Formula & System & Theory & Remark & Result \\
\hline
amorphous InGaZnO4 with a low mass density of 5.24 g cm⁻³ & O atom (bonded to 1 In, 1 Ga and 1 Zn at 1.80 to 2.17 Å) (the higher in coupling of 2 such), pristine, quenched model 6 & DFT (r2SCAN) & such values missed their lab check; a learned potential made the glass & ¹⁷O NMR quadrupolar coupling parameter C_Q 5.41 MHz; quadrupole asymmetry parameter η 0.47 \\
In-Ga-Zn oxide (amorphous, 2:2:1 metal atomic ratio) & O atom (bonded to 1 In, 1 Ga and 1 Zn at 1.83 to 2.13 Å) (the lower in coupling of 2 such), pristine, quenched model 1 & HSE06 on r2SCAN geometries & such values missed their lab check; a learned potential made the glass & ¹⁷O NMR quadrupolar coupling parameter C_Q 5.49 MHz \\
a-In-Ga-O (cation ratio In:Ga = 1:1) & O atom (bonded to 1 In and 2 Ga; 1.98 Å from the defect) at an O vacancy (charge +2; the missing O was bonded to 2 In and 1 Ga; nearest metals In at 2.1 Å, In at 2.7 Å, Ga at 3.0 Å, Ga at 3.1 Å and Ga at 3.2 Å) & HSE06 on r2SCAN geometries & such values missed their lab check; a learned potential made the glass; includes a lasting rearrangement of the glass & ¹⁷O NMR quadrupolar coupling parameter C_Q -5.66 MHz \\
In-Ga-Zn oxide (amorphous, 1:1:2 metal atomic ratio) & O atom (bonded to 1 In and 3 Ga at 1.82 to 2.50 Å), pristine, quenched model 4 & HSE06 on r2SCAN geometries & such values missed their lab check; a learned potential made the glass & ¹⁷O NMR quadrupolar coupling parameter C_Q -3.48 MHz \\
amorphous In2O3 & O atom (bonded to 3 In at 2.10 to 2.16 Å), defect-free, quenched sample 3 & LAK on r2SCAN geometries & such values missed their lab check; a learned potential made the glass & ¹⁷O NMR quadrupolar coupling parameter C_Q 3.71 MHz \\
amorphous Ga2O3 (a-Ga2O3) & O atom (bonded to 3 Ga; 3.56 Å from the defect) at interstitial H (charge +1; as a hydroxyl; nearest metals Ga at 2.4 Å, Ga at 2.5 Å, Ga at 2.6 Å, Ga at 2.6 Å and Ga at 2.7 Å) & LAK on r2SCAN geometries & such values missed their lab check; a learned potential made the glass & ¹⁷O NMR quadrupolar coupling parameter C_Q 4.68 MHz \\
a-In-Ga-O (cation ratio In:Ga = 2:1) & O atom (bonded to 2 In and 2 Ga; 2.91 Å from the defect) at interstitial H (charge +1; as a hydroxyl; nearest metals Ga at 2.5 Å, Ga at 2.6 Å, Ga at 2.6 Å, In at 2.8 Å and In at 2.9 Å) & HSE06 on r2SCAN geometries & such values missed their lab check; a learned potential made the glass & ¹⁷O NMR quadrupolar coupling parameter C_Q -2.41 MHz \\
In-Ga-Zn oxide (amorphous, 1:3:6 metal atomic ratio) & O atom (bonded to 2 Ga and 2 Zn at 1.92 to 2.01 Å), pristine, quenched model 4 & HSE06 on r2SCAN geometries & such values missed their lab check; a learned potential made the glass & ¹⁷O NMR quadrupolar coupling parameter C_Q 3.02 MHz \\